First-principles data

Q: What does WC give for ordered WNbGe₁.₅Si₂.₅ in P4mm?
A: The N(E) within ~0.4 eV of EF is 0.270 states/eV per atom.

Task: estimate the DFT (r2SCAN) result for BaSrCaWO6 in I-4.
Answer: formation enthalpy -3.1 eV/atom